{"formula": "RuAg2TlCl6", "sg": "R-3, No. 148", "xc": "r2SCAN+rVV10", "magnetic moment [Bohr magnetons per atom]": 0.00}
{"formula": "L12 U3Si", "xc": "r2SCAN", "magnetic moment [Bohr magnetons per atom]": 0.41}
{"formula": "CrFe2Rh", "sg": "Pmm2", "xc": "r2SCAN", "magnetic moment [Bohr magnetons per atom]": 0.77}
{"formula": "Li6CoFeC2O14P2", "sg": "Pm, No. 6", "xc": "r2SCAN+U", "magnetic moment [Bohr magnetons per atom]": 0.00}